Calculated properties

- the gas-phase dissociation MoO2(NEtMe)⁻ → MoO(NEtMe)⁻ + O: ωB97M-V//ωB97X-D3(BJ) (remark: not checked against measurements) E_diss at 0 K 7.27 eV
- InGaZnO4 in the amorphous state, O atom (bonded to 1 In and 3 Zn; 3.80 Å from the defect) at interstitial H (charge -1; as a hydroxyl; nearest metals Zn at 2.4 Å, Ga at 2.4 Å, Zn at 2.7 Å, In at 3.1 Å and In at 3.3 Å): r2SCAN (remark: not checked against measurements; a learned potential made the glass; metals trap two of the electrons, and in HSE06 such forms are almost never as stable as charge +1; includes a lasting rearrangement of the glass; without the cell's charged background, about 0.2 eV higher per unit of positive charge; with the core hole its sign may differ) O 1s binding energy shift in the initial-state approximation, relative to the O mean in the pristine film -0.19 eV, initial-state ΔBE(O 1s) vs. the same atom without the defect -0.08 eV
- loss of I from Al(CH3CH(CH2)CH3)3I* to form Al(CH3CH(CH2)CH3)3* + I* on the Al-terminated (110) facet of γ-phase TiAl: harmonic transition-state theory on rev-vdW-DF2 (remark: this method missed its lab check on barriers) log10 k_f(200 °C) in s⁻¹ 10.2, log10 k_f(300 °C) in s⁻¹ 10.7, log10 k_f(400 °C) in s⁻¹ 11.1, log₁₀(k_−1/s⁻¹), reverse step, per site with θ = 1 for each reacting adsorbate, T = 300 °C 11.8
- SiH3Cl/NH-terminated TiN(111), NH filling the next N layer, coverage 1.08 per nm², intact: vdW-DF2 (remark: not checked against measurements; an idealized termination) adsorbate binding energy E_b (more negative = stronger binding) -0.28 eV
- aqueous half-reaction [RuO2F(OH)(H2O)] + H2O + 2 e⁻ ⇌ [RuF(OH)5]²⁻: ωB97M-V/SMD//B3LYP-D4 with no outer waters and a literature proton hydration energy (remark: this method missed its lab check; the method's mean absolute error on like measurements is 0.49 V; a species may have a lower form) standard potential E° vs. SHE 0.94 V
- amorphous Ta2O5 with 4.7 OH per nm², reaction [C2H5O]* + Ru(EtCp)2 → EtCp* + [C2H5O]Ru(EtCp) (Ru(EtCp)2 = bis(ethylcyclopentadienyl)ruthenium) at a full inhibitor layer of ethanol (bound by EtOH + OH* → C2H5O* + H2O; 4.7 per nm²), 1.27 nm² cell, gas at 10 Pa: transition-state theory on r²SCAN+rVV10 (remark: not checked against measurements; from a constrained structure, not a true saddle; one patch of a glass that a learned potential made; the products lie above the transition state; the separated products may be too high; the slab has a lower form; with estimated vibrations) log10 of the net rate per site in s⁻¹ at 150 °C, for this reaction in the absence of competing ones -28.0, log10 of the net rate per site in s⁻¹ at 250 °C, for this reaction in the absence of competing ones -23.0, log10 of the net rate per site in s⁻¹ at 350 °C, for this reaction in the absence of competing ones -19.6
- gaseous Rh(cod)Cp, 10 Pa in 100 Pa of N2, cod: 1,5-cyclooctadiene: unimolecular rate theory on ωB97M(2)//PBE0-D3(BJ) (remark: the same calculation in ωB97M-V missed its lab check on main-group rates; faster routes may be missing; the fastest channel needs a change of spin, so may be far slower) log10 of the upper-bound overall first-order rate of one-step unimolecular decomposition in s⁻¹ at 100 °C -35.1, log10 of the upper-bound overall first-order rate of one-step unimolecular decomposition in s⁻¹ at 200 °C -23.5, log10 of the upper-bound overall first-order rate of one-step unimolecular decomposition in s⁻¹ at 300 °C -15.9, log10 of the upper-bound overall first-order rate of one-step unimolecular decomposition in s⁻¹ at 400 °C -10.6, conservative (lower-bound) decomposition temperature, total one-step unimolecular rate of 0.01 s⁻¹ 665 °C
- gaseous BH3(OMe2), name: (dimethyl ether)trihydridoboron: B2GP-PLYP-D3(BJ)//ωB97X-D3(BJ) (remark: not checked against measurements) first vertical ionization energy 10.48 eV, adiabatic ionization energy (AIE) 8.88 eV
- gaseous SnCl2(NMe2), name: dichloro(dimethylamido)tin: B2GP-PLYP-D3(BJ)//ωB97X-D3(BJ) (remark: not checked against measurements) first vertical ionization energy 8.86 eV, adiabatic ionization energy (AIE) 7.94 eV, vertical first electron affinity 2.52 eV, electron affinity E(optimized neutral) − E(optimized anion) 3.12 eV, VDE of the anion 3.75 eV
- gas-phase dissociative ionization e⁻ + SnMe2F → SnMeF⁺ + CH3 + 2 e⁻: CCSD(T)//ωB97X-D3(BJ) (remark: not checked against measurements) 0 K thermochemical threshold energy 10.00 eV
- the aqueous cleavage of the B-O bond of B(OH)2-OB(OH)2 (a cluster model of B2O3) by F⁻, 3 further explicit waters, etchant at 1 mol/L, associative path: LC-ωPBE-D3(BJ)/SMD//B3LYP-D4 (remark: this method missed its lab check) activation free energy at 25 °C (largest rise from the reactants or any earlier minimum) 77.6 kJ/mol, log10 k (Eyring, per bond, k in s⁻¹, 25 °C, 1 M etchant) -0.8
- amorphous SiO2 with a surface Si-CH3 density of 4.1 nm⁻², C atom (in C2H4O2; bonded to 2 O and C, and to C of the surface) of reacted acetic acid (turned into C3H7O2 (with CH3 from the slab, on Si)), coverage 0.69 per nm²: r²SCAN ΔSCF on r²SCAN+rVV10 geometries (remark: its lab check passed, but had no case like this; one small patch, and a learned potential made the glass; other products may be lower) C 1s binding energy (referenced to the vacuum level of the adsorbate-free surface, calibrated to one measured line) 292.82 eV
- Re substituting for Mo at the Σ3 (111)[1-10] symmetric tilt grain boundary in bcc Mo, one Re atom per 0.17 nm² of boundary, pulled along its normal at 0 K with the lateral lattice held, 30-site bicrystal 4.5 Å across at its narrowest with boundaries 14 Å apart: RPBE (remark: not checked against measurements; too small to tell from the scatter between runs) segregation-induced change in ideal GB tensile strength relative to the clean GB -2.0 %
- In2O3 (cubic, Ia-3) with a substitutional Ta content of 9.5×10²⁰/cm³ (3.12% of In lattice sites), periodic array of neutral dopants, site beside 6 O, at the undoped r2SCAN lattice, site symmetry 2, no spin-orbit coupling: LAK on r²SCAN geometries (remark: not checked against measurements; another form is close in energy, and other methods may prefer it) Fermi energy referenced to the CBM (RBA, dopant-free host, same electron density) 1.654 eV, density of states at the Fermi energy for a rigid-band model of the pristine host with equal electron density 2.4e+21 per eV per cm³
- a-In–Ga–Zn–O with cation ratio In:Ga:Zn = 2:1:2, O atom (bonded to 3 In and 1 Ga at 2.08 to 2.25 Å), defect-free, quenched sample 2: r²SCAN with semicore states (remark: such values missed their lab check; a learned potential made the glass) ¹⁷O quadrupole coupling C_Q (eQV_zz/h) 2.61 MHz
- gas-phase reaction MoO(OiPr)4 → MoO(OiPr)3 + OiPr: a collision-limit estimate on ωB97M(2)//PBE0-D3(BJ) (remark: not checked against measurements) log₁₀ of the upper-bound high-pressure-limit rate coefficient in s⁻¹ at 200 °C -10.6, log₁₀ of the upper-bound high-pressure-limit rate coefficient in s⁻¹ at 300 °C -5.0, log₁₀ of the upper-bound high-pressure-limit rate coefficient in s⁻¹ at 400 °C -1.1
- WSi2 in No. 139, vacancy-mediated lanthanum diffusion, on Si's site, paired with a vacancy of Si: RPBE on r²SCAN geometries (remark: not checked against measurements; an upper bound; activation energies built on it missed their lab check) migration barrier within the (001) plane 2.00 eV, upper-bound activation energy for migration in three dimensions 3.01 eV
- OH/H-terminated GaN(10-10) (one OH per surface Ga, one H per surface N), etch step *Ga + *OH + HCl(g) + H2O(g) → *Ga-Cl + H2O(g) + H2O(g) (HCl turning OH into H2O, with H2O as the proton's relay), 0.99 nm² cell: RPBE//r²SCAN+rVV10 (remark: not checked against measurements) total adsorption energy of the two co-adsorbed reactants (negative for exothermic adsorption) -0.23 eV, E(separated products) − E(separated reactants) -0.46 eV, E(adsorbed products) − E(separated reactants) -0.65 eV, combined desorption energy of the two volatile products 0.19 eV
- the gas-phase addition MoO2I2 + SiH4 → Mo(SiH3O)(OH)I2: PBE0-D3(BJ)//ωB97X-D3(BJ) (remark: not checked against measurements) enthalpy of reaction at 298 K -87.5 kJ/mol
- wurtzite GaN co-doped with Zn (25% of cation sites) and Si (25% of cation sites), stress-free, one quasi-random Ga24Zn12Si12N48 cell, single domain: PBEsol (remark: the same calculation in r2SCAN+rVV10 missed its lab check) piezoelectric strain coefficient d33 2.8 pm/V, piezoelectric strain coefficient d31 -1.5 pm/V, piezoelectric strain coefficient d15 -3.1 pm/V, effective d33,f of a film clamped by its substrate, along c 2.06 pm/V
- InP, substitutional zirconium impurity at the indium site (Zr_{In}), charge +1: HSE06 Zr–P distance to the 4 nearest P neighbors 2.54 angstrom, k_stretch(Zr–P) for the 4 nearest P atoms 7.5 eV/Å²
- gas-phase reaction Si(NMe2)3(O2CH) → SiH(NMe2)3 + CO2: ωB97M(2)//PBE0-D3(BJ) (remark: not checked against measurements) reaction enthalpy at 298 K 86.8 kJ/mol
- Si(100)-(2×1), with one Cl on each dimer atom, C atom (in CH3; bonded to 3 H, and to Si of the surface) of reacted GaMe3 (split into C2H6ClGa (with Cl from the slab, with no bond to the surface) and CH3 (on Si)), coverage 0.85 per nm²: PBEsol ΔSCF on r²SCAN+rVV10 geometries (remark: not checked against measurements; other products may be lower) ΔBE(C 1s) vs. C bonded to 3 H and Ga in GaMe3(g) -0.39 eV
- HfO2/SiO2 on Si(001) (model 2), Si dangling bond (backed by three Si) (charge -1; 0.3 Å into the Si from the Si/SiO2 interface at the channel's lower face; nearest its centre are Si at 0.0 Å, Si at 2.4 Å and Si at 2.4 Å) in a stack: PBEsol on HSE06 geometries (remark: atoms' shifts narrowly missed their lab check; one small model of the interface) defect-induced initial-state Si 2p core-level shift for one atom 4.2 Å from the defect center -0.29 eV